First-principles data

Formula  Space group  Theory  Energy required to liberate one H2 molecule [eV per molecule]  First-step weight loss due to H2 release [%]
orthorhombic LiMnH3  Pmmn  r2SCAN  0.17  1.81
orthorhombic NaBaAlH6  Pnma  r2SCAN  0.62  0.78
cubic perovskite KMgH3  -  r2SCAN  1.13  0.76